When In2GaAlAs4 (space group Pmm2) (-1.6% biaxial strain in the (100) plane) is calculated with PBE+D4, the volume is 24.9 Å³ per atom.
We ran SevenNet-0 (machine-learned potential) on monoclinic ordered Sn0.5Ge0.25Si0.25O2 (space group No. 5) and found that its volume is 17.7 Å³ per atom.